{"formula": "gas-phase formation of BCl2OCHO and HCl from BCl3 and HCOOH by protonolysis", "xc": "transition-state theory with Eckart tunneling on ωB97M-V//ωB97X-D3(BJ)", "remark": "this method missed its lab check on rates; overstated, as the saddle lies below the reactants", "common logarithm of the high-pressure limiting rate coefficient in cm³ molecule⁻¹ s⁻¹ at 100 °C": -13.8, "common logarithm of the high-pressure limiting rate coefficient in cm³ molecule⁻¹ s⁻¹ at 200 °C": -13.9, "common logarithm of the high-pressure limiting rate coefficient in cm³ molecule⁻¹ s⁻¹ at 300 °C": -13.9, "common logarithm of the high-pressure limiting rate coefficient in cm³ molecule⁻¹ s⁻¹ at 400 °C": -13.9}
{"formula": "vapor-phase conversion of SiF4 and SiH2Cl2 into SiClF3 and SiH2ClF by exchange of ligands", "xc": "transition-state theory with Eckart tunneling on ωB97M-V//ωB97X-D3(BJ)", "remark": "not checked against measurements", "common logarithm of the high-pressure limiting rate coefficient in cm³ molecule⁻¹ s⁻¹ at 100 °C": -35.1, "common logarithm of the high-pressure limiting rate coefficient in cm³ molecule⁻¹ s⁻¹ at 200 °C": -30.7, "common logarithm of the high-pressure limiting rate coefficient in cm³ molecule⁻¹ s⁻¹ at 300 °C": -27.7, "common logarithm of the high-pressure limiting rate coefficient in cm³ molecule⁻¹ s⁻¹ at 400 °C": -25.6}